{"compound": "Ga2S3", "space_group": "R-3m, rhombohedral", "system": "(0001)-oriented surface", "method": "HSE06, as a correction to r2SCAN+rVV10", "remark": "the crystal distorts in a learned potential", "ionization energy of the lowest-energy surface (HSE06) [eV]": 6.91, "electron affinity χ calculated with HSE06 [eV]": 6.05}
{"compound": "CdZn2Se3", "space_group": "Cc, monoclinic", "system": "(010)-oriented surface", "method": "HSE06, as a correction to r2SCAN+rVV10", "ionization energy of the lowest-energy surface (HSE06) [eV]": 6.24, "electron affinity χ calculated with HSE06 [eV]": 4.11}
{"compound": "ZnAs", "space_group": "Pbca", "system": "(001) surface", "method": "HSE06, as a correction to r2SCAN+rVV10", "remark": "about 0.4 eV less on a face of like energy", "ionization energy of the lowest-energy surface (HSE06) [eV]": 4.81, "electron affinity χ calculated with HSE06 [eV]": 3.90}
{"compound": "AlSiCN", "space_group": "Pmn21", "system": "(010) surface", "method": "HSE06, as a correction to r2SCAN+rVV10", "remark": "from the mean of two faces 0.8 eV apart", "ionization energy of the lowest-energy surface (HSE06) [eV]": 6.07, "electron affinity χ calculated with HSE06 [eV]": 1.98}
{"compound": "Cu2CdSiSeS3", "space_group": "Cm, monoclinic", "system": "(001)-oriented surface", "method": "HSE06, as a correction to r2SCAN+rVV10", "ionization energy of the lowest-energy surface (HSE06) [eV]": 5.55, "electron affinity χ calculated with HSE06 [eV]": 3.41}
{"compound": "CdZn3S4", "space_group": "P-43m, cubic", "system": "(110)-oriented surface", "method": "HSE06, as a correction to r2SCAN+rVV10", "ionization energy of the lowest-energy surface (HSE06) [eV]": 6.70, "electron affinity χ calculated with HSE06 [eV]": 3.67}
{"compound": "ZnBeGe2N4", "space_group": "I-4", "system": "(110) surface", "method": "HSE06, as a correction to r2SCAN+rVV10", "remark": "from the mean of two faces 0.6 eV apart", "ionization energy of the lowest-energy surface (HSE06) [eV]": 6.79, "electron affinity χ calculated with HSE06 [eV]": 2.93}
{"compound": "Pd4Te3Br4", "space_group": "P-1, triclinic", "system": "(011)-oriented surface", "method": "HSE06, as a correction to r2SCAN+rVV10", "ionization energy of the lowest-energy surface (HSE06) [eV]": 6.43, "electron affinity χ calculated with HSE06 [eV]": 5.07}